Computed values

We ran HISS on Si on Hf's site in monoclinic HfO2 (P21/c) (net spin 1 μB at charge -1 and 0 μB at charge -2) (remark: the host also self-traps holes; such values missed their lab check) and found that its vertical emission energy for radiative hole capture at charge state -2 is 4.44 eV.

We ran PBE0-D3(BJ)/SMD//B3LYP-D4 with no outer waters on the aqueous half-reaction [Mn(OH)(H2O)5]²⁺ + H⁺ + e⁻ ⇌ [Mn(H2O)6]²⁺ (remark: the same calculation in ωB97M-V/SMD missed its lab check; the method's mean absolute error on like measurements is 0.38 V) and found that its standard reduction potential vs. SHE is 1.71 V.

We ran r2SCAN ΔSCF on r2SCAN+rVV10 geometries on an I atom (bonded to 3 Cu of the surface; one of 4 alike) of reacted GeI4 (split into GeI (on Cu) and 3 × I (on Cu)) on bare Cu(111) (coverage 1.14 per nm²) (remark: its lab check passed, but had no case like this; other products may be lower) and found that its BE(I 3d5/2) relative to the Fermi edge with single-line experimental calibration is 619.33 eV.

We ran HSE06 ΔSCF on r2SCAN+rVV10 geometries on an S atom (bonded to H and C, and to Si of the surface) of intact adsorbed BuSH on dehydrated amorphous SiO₂ surface exposing strained silicon atoms and bearing 1.4 free OH groups per square nanometer (coverage 0.69 × 10¹⁴ cm⁻²) (remark: its lab check passed, but had no case like this; one small patch, and a learned potential made the glass; the surface is metastable, as it has a lower form) and found that its S 2p3/2 binding energy (referenced to the vacuum level of the adsorbate-free surface, calibrated to one measured line) is 170.88 eV.

When an extra Zn atom in amorphous SiO2 of low density (charge 0, mean over cells' lowest sites) is calculated with DFT (r2SCAN) (remark: this method missed its lab check; the glass is a bond-switching model), the shortest Zn–X distance (X = any atom) is 3.62 Å.

We ran DD-r2SCAN on the vacancy–C complex (Vac_O–C_O) in monoclinic Ga₂O₃ (global-minimum configuration found for each charge state) (remark: its two charges lie on unlike sites or axes; not checked against measurements) and found that its transition level ε(+2/0) measured from the VBM is 3.48 eV, its pressure coefficient of the energy separation from the VBM up to the (+2/0) level is 8 meV/GPa and its pressure coefficient of the (+2/0) transition level relative to the conduction band, as depth below the CBM is 37 meV/GPa.

We ran ωB97M-V//ωB97X-D3(BJ) on Mo(O)H₂ → MoH₂ + O (gas phase) (remark: not checked against measurements) and found that its bond strength (BDE, 0 K) is 6.34 eV.

When InP (F-43m) with 6.25% of the In atoms replaced by Sn (1.2×10²¹ cm⁻³) (neutral dopants in a periodic supercell, lattice constants fixed at the undoped r2SCAN+rVV10 values, without SOC) is calculated with HSE06 on r2SCAN geometries (remark: this method missed its lab check), the theoretical E_g(charged) − E_g(neutral) for the undoped host with as many extra electrons in jellium is -0.054 eV.

When Sb-site Te (Te_Sb) in AlSb (#216) (N_defect = 1e20 cm^-3, charge state +1, free-carrier scattering omitted) is calculated with PBEsol (partly with r2SCAN force constants) + T-matrix and Boltzmann transport (remark: the same calculation in r2SCAN missed its lab check on dopants that give free carriers; the defect's scattering is probably a little low), the κ_L (300 K, boundary MFP 20 nm) is 4.65 W/(m·K), the κ_L (300 K, boundary MFP 100 nm) is 11.2 W/(m·K) and the κ_L (300 K, boundary MFP 1000 nm) is 23.5 W/(m·K).

We ran HSE06 ΔSCF on r2SCAN+rVV10 geometries on a C atom (bonded to H, N and C; one of 2 alike) of intact adsorbed pyridine on clean m-ZrO₂(1̄11) (coverage 0.75 × 10¹⁴ cm⁻²) (remark: its lab check passed, but had no case like this) and found that its C 1s binding energy (referenced to the vacuum level of the adsorbate-free surface, calibrated to one measured line) is 291.45 eV.

We ran rev-vdW-DF2//r2SCAN+rVV10 on the SiH₃(NiPr₂) adsorption complex on Si₀.₅Ge₀.₅(100)-(2x1) at an hydrogen coverage of one atom per dimer atom (non-dissociative adsorption, θ = 0.82 nm⁻²) (remark: not checked against measurements; one random arrangement of the alloy) and found that its binding energy to the surface (negative if bound) is -0.46 eV.

We ran DFT-PBEsol on tellurium-doped HfO₂ in the polar Pca2_1 phase, Te on 3.12% of cation sites (no applied stress, Hf₃₁TeO₆₄ quasirandom supercell (one configuration), homogeneous reversal via polar-spacer layer interchange) (remark: the same calculation in r2SCAN+rVV10 missed its lab check; real films switch at far lower fields) and found that its theoretical intrinsic coercivity from the steepest slope of the polarization-reversal path, forward is 16.0 MV/cm and its intrinsic E_c from the steepest slope of the path (backward) is 16.0 MV/cm.

We ran PBE0-D3(BJ)//ωB97X-D3(BJ) on the gas-phase ligand exchange Nb((CH3)3CN)(N(CH3)2)3 + AlH3 → NbH((CH3)3CN)(N(CH3)2)2 + AlH2(N(CH3)2) (remark: not checked against measurements) and found that its H(products) − H(reactants) at 298 K is -9.7 kJ mol⁻¹.

We ran B2GP-PLYP-D3(BJ)//ωB97X-D3(BJ) on gaseous MgCl(NEt2) (name: chloro(diethylamido)magnesium) (remark: not checked against measurements) and found that its ionisation energy (vertical) is 7.67 eV, its IP_ad is 7.41 eV, its EA (adiabatic) is 0.55 eV and its first VDE of the corresponding monoanion is 1.50 eV.

We ran DD-PBE0 on HSE06 geometries on the N–C complex (N_O–C_Al) in α-Al₂O₃ (charge +1, spin 1/2, about C1 symmetry, nucleus: Al with 5 O at 1.84 to 1.97 Å and 1 N at 2.05 Å, 2.05 Å from the atom with the most spin) (remark: this charge is never the stable one; the isotropic part lacks core polarization) and found that its ²⁷Al isotropic hyperfine coupling constant is -13.7 MHz and its ²⁷Al anisotropic hyperfine constant b (A∥ = a + 2b) is 1.35 MHz.

We ran hybrid DFT (HSE06) on Ta₅Ni₄P₄ (#87) (r2SCAN-optimized geometry) and found that its v_F (Fermi-surface average) is 4.12 ×10⁵ m/s.